Task: estimate the DFT (r2SCAN) result for ZnCaSr2 in P4/mmm, no. 123.
Answer: main component Vzz of the EFG tensor at Sr -0.09 ×10²¹ V/m², Sr quadrupolar asymmetry parameter ηQ 0.00, Sr NQCC (absolute value) 0.664 MHz, frequency of the uppermost Sr NQR line 0.111 MHz, main component Vzz of the EFG tensor at Ca -0.15 ×10²¹ V/m² and Ca quadrupolar asymmetry parameter ηQ 0.00